## MnClI, two-dimensional (2D) nanosheet
DFT (PBEsol) results
remark: not the ground state
mean distance to the closest neighbouring atom: 2.649 angstrom
thickness excluding van der Waals radii: 2.993 angstrom
lattice parameter a: 3.867 angstrom
⟨d⟩ from the Mn site to its 6 NNs: 2.696 angstrom

## BeLa2Sb2Te (P-6m2), at 1.5 GPa
HSE06@PBE results
calculated minimum direct band gap: 1.538 eV

## beta-LiPb
PET-MAD-S 1.6 (machine-learned potential) results
polycrystalline shear modulus in the Voigt-Reuss-Hill approximation: 10.25 GPa
Young's modulus (Voigt–Reuss–Hill average): 28.05 GPa
stiffness matrix element C11: 47.29 GPa
stiffness matrix element C12: 29.61 GPa
stiffness matrix element C44: 11.31 GPa
Poisson's ratio νH in the Hill approximation: 0.368

## Ta2TiCo9 (P-3m1)
DFT (PBE) results
theoretical density: 11.03 g/cm^3
mean distance to the closest neighbouring atom: 2.540 angstrom
lattice parameter a: 5.112 angstrom
c lattice constant: 6.257 angstrom
⟨d⟩ from the Ti site to its 12 NNs: 2.545 angstrom